| crystal | system | functional | remark | segregation energy from a substitutional site in bulk Ir (negative if bound) (most stable site) [eV] |
|---|---|---|---|---|
| F impurity at the Σ5 (310)[001] symmetric tilt grain boundary in face-centered cubic Ir | one solute atom per 0.94 nm² | RPBE | the same calculation in r2SCAN missed its lab check | -1.65 |